Computed values

Formula & Space group & Method & Remark & Electronic density of states near the Fermi level (within about 0.4 eV) [states/eV per atom] \\
\hline
AgAu$_{3}$La$_{2}$Si$_{4}$ & P$\bar{4}$m2 & r2SCAN+rVV10 & - & 0.305 \\
AlPd$_{3}$ & P4/mbm & r2SCAN & doubtful & 0.511 \\